First-principles data

Σ3 (11$\bar{1}$)/($\bar{1}$$\bar{1}$5)[1$\bar{1}$0] ATGB of CsCl-type RhAl
functional: DFT-PBEsol
remark: not checked against measurements
work of separation: 4.16 J/m²

rhombohedral HgTaS$_{2}$ (R$\bar{3}$m), at the r2SCAN equilibrium geometry
functional: LAK
remark: without dispersion, so weakly bound layers or chains may lie too far apart; the lattice has imaginary phonons at 295 K in one or more functionals
product ρλ of resistivity and mean free path (constant mean free path, along a): 14.3 ×10⁻¹⁶ Ω m²
product ρλ of resistivity and mean free path (constant mean free path, along c): 152 ×10⁻¹⁶ Ω m²
product ρλ of resistivity and mean free path (constant mean free path, from the conductivity's mean over directions): 20.4 ×10⁻¹⁶ Ω m²

otherwise H-covered GaN(0001), reaction CH3* + H* → CH4(g) (recombinative desorption) at two neighbouring top atoms (Sc-CH3 and Ga-H), H on three top atoms in four, 1.05 nm² cell
functional: transition-state theory on ωB97M-V//r²SCAN+rVV10
remark: r2SCAN+rVV10 missed its lab check on barriers
log10 of the rate constant of crossing the barrier in s⁻¹ (700 °C): 3.8
log10 of the rate constant of crossing the barrier in s⁻¹ (900 °C): 5.4
log10 of the rate constant of crossing the barrier in s⁻¹ (1100 °C): 6.5

short-circuited Ta(111)/wurtzite AlN(0001)/Ta(111) capacitor, single-domain film of 8 cation layers, sharp interfaces, bcc Ta electrodes strained to the film lattice
functional: r²SCAN+rVV10
remark: not checked against measurements
lower principal strain of the electrode to fit the film (positive if tensile): 1.7 %
higher principal strain of the electrode to fit the film (positive if tensile): 1.7 %

bare Pt(111), ordered monolayer of the thiol C11H24S (R-SH → RS* + ½ H2, R = undecyl), 3.75 molecules per nm², 1 per cell
functional: rev-vdW-DF2
number of gauche bonds in the tails: 0 per cell
mean number of bonds to the surface: 3 per molecule
mean bond length from the molecule's S to the surface's Pt: 2.51 Å

gas-phase reaction [LaBr3]2 → 2 LaBr3
functional: CCSD(T)//PBE0-D3(BJ)
remark: not checked against measurements
dissociation enthalpy at 298 K: 207.3 kJ/mol

zinc-blende GeSi (F-43m), B on Ge's site, ordered model, charge -1
functional: DFT-PBEsol
on-site force constant of B (in any direction): 12.5 eV/Å²

low-cristobalite SiO$_{2}$(101) (single-silanol coverage: 4.9 nm⁻²), band of the bend of OH bonded to Hf and Si (mixed with the Si-O stretch of O bonded to Hf and Si; 2 modes per cell) at the reacting site after the step O-HfCl3* + NH3 → O-HfCl2(NH2)* + HCl (earlier: HfCl4 binds at O-H and loses Cl as HCl), slab model with a cell area of 1.6 nm²
functional: DFT-PBEsol
remark: not checked against measurements; the product may have lower forms
infrared intensity (per cell, field normal to the surface): 460 km/mol

free-electron capture by gas-phase C$_{4}$F$_{10}$ with loss of neutral C$_{2}$F$_{5}$ to form C$_{2}$F$_{5}$⁻, parent molecule: decafluorobutane
functional: B2GP-PLYP-D3(BJ)//ωB97X-D3(BJ)
remark: not checked against measurements
thermochemical threshold energy at 0 K: 1.79 eV

gas-phase reaction [Ga(NMe2)3]2 → 2 Ga(NMe2)3
functional: a collision-limit estimate on ωB97M-V//PBE0-D3(BJ)
remark: not checked against measurements
log10 of an upper bound on the high-pressure rate constant in s⁻¹ (200 °C): 2.4
log10 of an upper bound on the high-pressure rate constant in s⁻¹ (300 °C): 5.5
log10 of an upper bound on the high-pressure rate constant in s⁻¹ (400 °C): 7.6

aqueous conversion of [Hf(H3SiO4)(OH)3(H2O)2] (distorted octahedral, singlet, ligand bound by 1 O, protonated at O ×3) to [Hf(H3SiO4)(OH)3(H2O)3] (pentagonal bipyramidal, singlet, ligand bound by 1 O, protonated at O ×3), balanced by liquid water; ligand, in any protonation state: silicate
functional: ωB97M-V/SMD//B3LYP-D4 with no outer waters
remark: not checked against measurements
standard Gibbs energy change at 25 °C: 29.6 kJ/mol

centrosymmetric orthorhombic (Pbcn) Hf$_{0.5}$Zr$_{0.5}$O$_{2}$ with Ti dopants on 6.25% of the metal sites, on a (111) polar-phase template at +3% epitaxial strain, in its own energetically favored orientation, one Hf$_{15}$Zr$_{15}$Ti$_{2}$O$_{64}$ quasirandom configuration
functional: HSE06 on r²SCAN+rVV10 geometries
remark: not checked against measurements
highest filled level relative to the polar Pca21 film's (aligned at the anions): -0.22 eV
lowest empty level relative to the polar Pca21 film's (aligned at the anions): 0.21 eV

host O atom near the interface of a-HfO$_{2}$ on a-InGa$_{3}$Zn$_{2}$O$_{8}$, 4.0 Å into the amorphous InGa3Zn2O8 from interface 2, total charge +1, reaction: O-H → H on another O, sought towards the channel's middle
functional: r²SCAN + transition-state theory with a kT/h prefactor
remark: one path at one site in one model; may include a change elsewhere in the stack; the products have a lower arrangement; not checked against measurements
log10 of the zero-point-corrected reverse rate per second (at 125 °C): 10.0
log10 of the zero-point-corrected reverse rate per second (at 400 °C): 11.4

Si(001)/Si$_{4}$O$_{5}$N$_{2}$ interface, Si dangling bond (backed by three Si, a model of the Pb1 centre) near the interface, 1.0 Å into the Si from interface 2, total charge 0, reaction: Si• + H2 → Si-H + H
functional: r²SCAN + harmonic transition-state theory
remark: one path at one site in one model; the released atom ends up bonded, not free; only H's modes are counted; no tunnelling; the same calculation in HSE06 missed its lab check
kinetic isotope effect on the forward rate, hydrogen over deuterium (at 125 °C): 4.6
kinetic isotope effect on the forward rate, hydrogen over deuterium (at 400 °C): 2.9
kinetic isotope effect on the reverse rate, hydrogen over deuterium (at 125 °C): 2.9
kinetic isotope effect on the reverse rate, hydrogen over deuterium (at 400 °C): 1.9

β-Si3N4(0001) with 6.0 NH2 and 6.0 NH per nm², Si atom (in C4H12NSi; bonded to 2 H and N, and to N of the surface) of the adsorbed product of the step N-H* + SiH2(NEt2)2 → N-SiH2(NEt2)* + HNEt2, coverage 0.67 per nm²
functional: r²SCAN+rVV10
remark: the product may have lower forms
shortest bond length Si-H: 1.49 Å
longest bond length Si-H: 1.50 Å
bond length Si-N: 1.73 Å
bond length Si-N (to the surface): 1.70 Å
height above the adsorbate-free surface's top heavy atom: 1.6 Å

amorphous In-Ga-Zn oxide (In:Ga:Zn = 3:1:1), O atom (bonded to 1 In, 1 Ga and 1 Zn; 3.39 Å from the defect) at an O vacancy (charge +2; the missing O was bonded to 1 In and 3 Zn; nearest metals Zn at 2.2 Å, Zn at 2.6 Å, In at 2.7 Å, Zn at 2.7 Å and Zn at 3.3 Å)
functional: DFT-r2SCAN
remark: not checked against measurements; a learned potential made the glass; without the cell's charged background, about 0.2 eV higher per unit of positive charge; with the core hole its sign may differ
initial-state O 1s binding-energy shift (relative to its element's mean in the defect-free film): 0.49 eV
initial-state O 1s binding-energy shift (relative to the same atom without the defect): 0.26 eV

gaseous Ru(C6H6)2, name: bis(benzene)ruthenium
functional: ωB97X-D3(BJ)
zero-point energy: 5.604 eV

atomic Cl adsorbed on clean Cu(111), surface coverage 1.14 /nm²
functional: vdW-DF2
shortest bond from adsorbate Cl to surface Cu: 2.48 Å

hexagonal CaPt$_{2}$ (P6$_{3}$/mmc), at the r2SCAN equilibrium geometry
functional: r²SCAN + Boltzmann transport with a constant relaxation time
remark: this method missed its lab check on Hall coefficients for a constant mean free path; a component's sign depends on the scattering that is assumed
ordinary weak-field Hall coefficient at 295 K (negative if electron-like) (field along a): -7.75 ×10⁻¹⁰ m³/C
ordinary weak-field Hall coefficient at 295 K (negative if electron-like) (field along c): 3.82 ×10⁻¹⁰ m³/C
ordinary weak-field Hall coefficient at 295 K (negative if electron-like) (averaged over directions): -3.90 ×10⁻¹⁰ m³/C

B substituting for Si at the Σ3 (112)[1-10] symmetric tilt grain boundary in fluorite CoSi2, 2.89 solutes per nm² of boundary
functional: r²SCAN + Landauer transport
remark: this method missed its lab check on pure metals' clean boundaries; may not be converged
specific resistance added to the clean boundary's: 0.2 fΩ m²
specific resistance: 1.91 fΩ m²
mean electron reflection probability: 60.7 %
Landauer conductance per area: 0.3187 ×10¹⁵ S/m²

W(110) with a terrace F coverage of 0.9 nm⁻², etch step *WF + *F → WF2(g) (the W is an adatom, and takes F from the terrace), in-plane supercell area: 1.13 nm2
functional: RPBE//r²SCAN+rVV10
remark: not checked against measurements
activation barrier: 0.41 eV
reverse barrier (from the adsorbed products): 0.50 eV

gas-phase dissociative electron attachment e⁻ + ZnMe(CH2SiMe3) → ZnMe⁻ + CH2SiMe3
functional: ωB97M-V//ωB97X-D3(BJ)
remark: not checked against measurements
thermochemical threshold energy at 0 K: 2.40 eV

a-Al$_{2}$O$_{3}$ (7.2 OH/nm²), reaction O-H* + MoO2Cl2 → O-MoO2Cl* + HCl at a full inhibitor layer of methanethiol (bound by MeSH + OH* → CH3S* + H2O; 4.5 per nm²), less one molecule per cell,, at a gas pressure of 10 Pa, in a 1.11 nm² simulation cell
functional: transition-state theory on optB88-vdW//r²SCAN+rVV10
remark: not checked against measurements; an unconfirmed saddle; one patch of a glass that a learned potential made; the slab has a lower form; with estimated vibrations
log10 of the rate constant of the reaction from the adsorbed state in s⁻¹ (400 °C): 2.6

4H-SiC (P6$_{3}$mc), interstitial C paired with interstitial C, 4H polytype, charge +1, spin 1/2, about Cs symmetry, nucleus: Si with 4 C at 1.81 to 1.86 Å, 2.68 Å from the atom with the most spin
functional: DD-PBE0 on HSE06 geometries
net spin on the atom (in its Voronoi cell): 0.075 electrons